{"compound": "CsMgH3", "space_group": "P63/mmc", "system": "temperature: 300", "method": "Boltzmann equation in PET-MAD, on a structure that the potential relaxed and DFT didn't", "max-to-min anisotropy ratio of the phonon thermal conductivity at room temperature from BTE calculations with a machine-learned force field": 20.89, "mean relative phonon linewidth at room temperature (BTE, machine-learning potential) [%]": 4.60, "relative coherence contribution to the lattice thermal conductivity at room temperature (BTE, machine-learned potential) [%]": 2.00, "four-phonon scattering fraction for heat-carrying phonons at room temperature (BTE, MLIP) [%]": 11.0, "MLIP-BTE mean free path Λ_50 at 50% thermal conductivity accumulation at room temperature [nm]": 22.7}
{"compound": "Rb2LiGaF6", "space_group": "Fm-3m", "system": "(111) facet", "method": "r2SCAN", "surface energy γ [J/m^2]": 0.35}
{"compound": "HfTaC2", "space_group": "R-3m", "method": "r2SCAN", "imaginary part of the interband dielectric function averaged over 800–2500 nm": 12.4, "⟨σ_abs⟩/V over the 700–1350 nm band for a small sphere in H₂O [μm² per μm³]": 11.0, "⟨σ_abs⟩/V over the 400–700 nm band for a small sphere in H₂O [μm² per μm³]": 17.3}
{"compound": "Sr4Ta3VO12", "space_group": "P4/mnc", "method": "r2SCAN", "V/N [Å3/atom]": 12.8}
{"compound": "Be2PN3", "space_group": "Cmc21", "method": "r2SCAN+rVV10", "bulk modulus [GPa]": 234}
{"compound": "BaLaAgO2", "space_group": "Cmcm", "method": "r2SCAN", "ΔE_f [eV/atom]": -2.34}
{"compound": "Ra4Ba2Hf5TiO18", "space_group": "C2/m", "method": "r2SCAN", "shear modulus [GPa]": 108, "modulus of elasticity [GPa]": 268}
{"compound": "gallium(II) oxide", "space_group": "Pbca", "method": "r2SCAN with independent particles and HSE06's gap, at 589 nm", "birefringence at 589 nm (if below the direct band gap)": 0.180, "refractive index at 589 nm (for photon energies below the direct gap)": 2.06}
{"compound": "CuZn2As2O6", "space_group": "Pbam", "method": "r2SCAN+U", "ΔE_f [eV/atom]": -1.42}
{"compound": "La3Ni3Si7", "space_group": "Amm2", "system": "(106) facet, spin-restricted", "method": "r2SCAN", "surface energy γ [J/m^2]": 1.38}
{"compound": "Re4FeOs3", "space_group": "P-6m2", "method": "Meep, on r2SCAN", "photomask dense-line image contrast [%]": 90.8, "mask-induced best-focus difference between two pitches [nm]": 11.2}
{"compound": "C16H20B2N2", "space_group": "P-1", "method": "HSE06", "calculated bandgap energy [eV]": 2.53}
{"compound": "RaRuO4", "space_group": "Pnma", "method": "HSE06", "calculated E_g (direct) [eV]": 2.47, "calculated E_g^SOC [eV]": 2.40}
{"compound": "Cs2BiSb", "space_group": "P21", "method": "r2SCAN+rVV10", "shear modulus [GPa]": 5, "modulus of elasticity [GPa]": 13}
{"compound": "FeAlO3", "space_group": "R3c", "system": "(10-14) facet", "method": "r2SCAN+U", "remark": "may be polar", "surface energy γ [J/m^2]": 1.78}
{"compound": "KGaAl2SnP4", "space_group": "P3m1", "system": "temperature: 300", "method": "Boltzmann equation in PET-MAD, on a structure that the potential relaxed and DFT didn't", "average lattice thermal conductivity at room temperature from the Boltzmann transport equation with a machine-learned potential [W m-1 K-1]": 10.68, "MLIP-BTE lattice thermal conductivity κ_L in the best-conducting direction at room temperature [W m-1 K-1]": 14.69, "lattice contribution to the thermal conductivity at room temperature, minimized over direction (Boltzmann equation, ML interatomic potential) [W m-1 K-1]": 2.67, "max-to-min anisotropy ratio of the phonon thermal conductivity at room temperature from BTE calculations with a machine-learned force field": 5.51, "average lattice thermal conductivity without isotope scattering at room temperature from the Boltzmann transport equation with a machine-learned interatomic potential [W m-1 K-1]": 11.08, "mean relative phonon linewidth at room temperature (BTE, machine-learning potential) [%]": 0.67}